Calculated properties

We ran r2SCAN meta-GGA on TiNi3/AlN(000-1) and found that its specific interface energy γi is 2.12 J/m2.
When Ti3AlC2/GaN(0001) is calculated with r2SCAN meta-GGA, the specific interface energy γi is -1.70 J/m2.